Simulation summary

When a Re_Hf center in baddeleyite-type HfO2 (spin magnetic moments of 1 and 0 μB in charge states -2 and -3, respectively, metastable in charge state -2) is calculated with HSE06 + one-dimensional multiphonon theory (remark: one charge is never the lowest (negative U); such values missed their lab check badly, and real capture can be far faster), the direct MPE electron capture cross section at 300 K (initial charge -2) is 1.9e-18 cm², the direct MPE electron capture cross section at 150 K (initial charge -2) is 1.5e-19 cm², the direct MPE electron capture cross section at 450 K (initial charge -2) is 5.7e-18 cm², the Cn (300 K, direct multiphonon capture, defect charge q = -2 before capture) is 1.8e-11 cm³/s and the Eσ for electron capture near 300 K, initial charge state q = -2 is 0.08 eV.
We ran HISS + one-dimensional multiphonon theory with HSE06 coupling on Tc on Ga's site in InGaZnO4 [P2/m] (with its cations ordered, net spin 1 μB at charge +3 and 2 μB at charge +2) (remark: the repulsion is overstated; such values missed their lab check badly, and real capture can be far faster) and found that its σp (direct multiphonon, 300 K, q = +2) is 2.5e-22 cm².